## Zn8Sn15SiO40 in Cm
r2SCANh results
net moment: 0.00 μB per atom

## lutetium zinc iron oxide (LuZnFeO4) in P21/m
HSE06 hybrid DFT results
net moment: 0.00 μB per atom

## niobium telluride (Nb3Te) in P4/nmm
rev-vdW-DF2 results
net moment: 0.00 μB per atom

## cobalt platinum silicide (Co7PtSi16) in Fm-3m
r2SCAN meta-GGA results
net moment: 0.00 μB per atom

## yttrium carbide (Y3C) in Immm
r2SCAN meta-GGA results
net moment: 0.00 μB per atom

## LiMgIrAl in F-43m
r2SCAN meta-GGA results
net moment: 0.00 μB per atom

## gallium vanadium oxide (GaV2O6) in Cm
r2SCAN+U results
remark: the magnetic order is undecided
net moment: 0.11 μB per atom

## zirconium iron silicide (ZrFeSi) in Pnma
r2SCAN meta-GGA results
net moment: 0.67 μB per atom

## Ag2ZrTe3 in C2/m
r2SCAN+rVV10 results
net moment: 0.00 μB per atom

## calcium silver gallium telluride (Ca7Ag16GaTe16) in P-3m1
HSEsol results
net moment: 0.01 μB per atom

## Sm2Se2S in Cmcm
r2SCAN+rVV10 results
remark: 4f moments left out
net moment: 0.00 μB per atom

## sinoite (disilicon dinitride oxide)
r2SCAN+rVV10 results
net moment: 0.00 μB per atom

## Cu2MgIn2S5 in I-42d
r2SCAN+rVV10 results
net moment: 0.00 μB per atom

## magnesium rhodium germanide (Mg2RhGe) in P63/mmc
r2SCAN meta-GGA results
net moment: 0.00 μB per atom

## PbSnTeSe in R3m
HSE06+D3 results
net moment: 0.00 μB per atom

## barium indium antimonide (Ba5In2Sb6) in Pbam
r2SCAN+rVV10 results
net moment: 0.00 μB per atom

## Hf-Zr compound HfZr7 in P-6m2
r2SCAN meta-GGA results
net moment: 0.00 μB per atom

## bismuth scandium telluride (BiSc3Te2) in R-3m
r2SCAN+rVV10 results
net moment: 0.00 μB per atom

## silver rhodium iridium sulfide (Ag3Rh2IrS6) in C2/m
r2SCAN meta-GGA results
net moment: 0.00 μB per atom

## GeCN3H6I3 in P21/c
r2SCAN+rVV10 results
net moment: 0.00 μB per atom

## SrGa2O4 (strontium gallate) in P21
r2SCAN meta-GGA results
net moment: 0.00 μB per atom

## barium zinc germanide (BaZnGe) in P63/mmc
r2SCAN+rVV10 results
net moment: 0.00 μB per atom

## copper cadmium aluminum telluride (CuCd3AlTe5) in C2221
r2SCAN+rVV10 results
net moment: 0.00 μB per atom

## Zr4ReO3(PO4)(P2O7)3 in P1
r2SCAN meta-GGA results
net moment: 0.00 μB per atom

## CdZnSn2As4 in I-4
r2SCAN+rVV10 results
net moment: 0.00 μB per atom

## AgCd2GaS4 in I-42m
r2SCAN meta-GGA results
net moment: 0.00 μB per atom

## NaGeSbO5 in C2/c
HSE06 hybrid DFT results
net moment: 0.00 μB per atom

## barium calcium niobium oxide (Ba8Ca3Nb5O24) in I4/mmm
r2SCAN meta-GGA results
net moment: 0.03 μB per atom

## copper tin fluoride (CuSnF6) in P-1
r2SCAN+rVV10 results
remark: the magnetic order is undecided
net moment: 0.00 μB per atom

## indium tin bromide (InSnBr3) in R3c
r2SCAN+rVV10 results
net moment: 0.00 μB per atom

## β-arsenic tritelluride
rev-vdW-DF2 results
net moment: 0.00 μB per atom

## Ga36SbN35 in P3m1
r2SCANh results
net moment: 0.00 μB per atom